DFT results

Within B2GP-PLYP-D3(BJ)//ωB97X-D3(BJ), gaseous ZnMe(SiMe3) (name: methyl(trimethylsilyl)zinc) (remark: not checked against measurements) is found to have a vertical ionization energy of 8.19 eV and an adiabatic ionization energy of 7.63 eV.

Within RPBE//rev-vdW-DF2, the elementary step CH3CH2OH* + O* → CH3CH2O* + OH* on Ru(0001) (remark: not checked against measurements) is found to have a reaction energy (each species adsorbed separately) of 0.13 eV.